Simulation summary

At the SevenNet-0 (machine-learned potential) level, CaZn2AlSi (space group I-4m2) shows a shear modulus (Hill average) of 15.80 GPa, a Young's modulus (Hill average) of 43.83 GPa, an elastic constant C11 of 75.96 GPa, an elastic constant C12 of 51.47 GPa, an elastic constant C13 of 57.89 GPa and an elastic constant C33 of 108.8 GPa.

At the SevenNet-0 (machine-learned potential) level, AlPtTa (space group F-43m, No. 216) shows a shear modulus (Hill average) of 30.66 GPa, a Young's modulus (Hill average) of 86.85 GPa, an elastic constant C11 of 207.1 GPa, an elastic constant C12 of 156.7 GPa, an elastic constant C44 of 34.94 GPa and a Poisson's ratio (Hill average) of 0.417.